[r2SCAN meta-GGA] InScC [R3̄m, #166]: enthalpy of formation = 0.0 eV/atom
[r2SCAN meta-GGA] NaRhSSe [R3m]: ρ = 5.126 g cm⁻³, average nearest-neighbor distance ⟨dNN⟩ = 2.545 Å, cell length a = 3.685 Å, c = 19.58 Å, mean bond length between the Rh site and its 6 nearest neighbours = 2.461 Å
[r2SCAN meta-GGA] GaAg₂NaCl₆ [R3, #146], constrained to the NaAg₂InCl₆ lattice: average nearest-neighbor distance ⟨dNN⟩ = 2.501 Å, mean bond length between the Ga site and its 6 nearest neighbours = 2.405 Å
[TM] Mg2ZrO4 [C2/m]: atomic volume = 13 Å^3/atom
[DFT (PBEsol)] ReTiSeTe₃ [P3m1, #156] (remark: doubtful): magnetic moment per atom = 0.0 μB per atom
[r2SCAN meta-GGA] PtIr [R3̄m, #166] (remark: without LO-TO splitting): highest optical phonon frequency at Γ = 199 cm^-1
[WC] Al₃PAsSb [P3m1, #156] (remark: doubtful: it includes the strain energy of another functional's geometry): enthalpy of formation = -0.4 eV/atom
[DFT (PBEsol)] CaAs2 [P21/m]: atomic volume = 22 Å^3/atom
[r2SCAN meta-GGA] Zn₂HgSTe₂ [I4̄m2, #119]: atomic volume = 27 Å^3/atom
[HSE06 hybrid DFT] NiSiO3 [R3c]: softest optical mode frequency at q = 0 (negative if unstable) = 234.7 cm^-1
[GW (G0W0 from r2SCAN)] Ga2O3 [Pbcn], +2% uniaxial strain along [001], other dimensions held: calculated bandgap energy = 4.4 eV [lab value: unstrained Ga2O3 (C2/m): band gap = 4.8 eV (approximate)]
[PBEsol+D3(BJ)] BeLiP [P4/nmm, #129], uniaxial strain ∥ [001]: +0.75%: calculated minimum direct band gap = 1.561 eV
[PET-OMat-S (machine-learned potential)] Cd₂NiCo [P4/mmm, #123]: C44 = 70.63 GPa, isotropic Poisson ratio (VRH) = 0.352, longitudinal acoustic velocity (polycrystalline average) = 4.046 km s⁻¹, polycrystalline shear wave velocity = 1.935 km s⁻¹, elastic-constant Debye temperature TD = 260.8 K
[SevenNet-l3i5 (machine-learned potential)] PtCo₂Mn [P4/mmm, #123]: bulk modulus B0 = 145 GPa
[PET-MAD-S 1.6 (machine-learned potential)] Ag2AlGaS2Te2 [P1]: enthalpy of formation = -0.6 eV/atom
[BLYP] WSi₂ [Fmmm, #69]: calculated bandgap energy = 0.0 eV [lab value: WSi2 (hexagonal, P6222): band gap = 0.4 eV (film, from temperature dependence of resistivity, resistivity versus temperature)]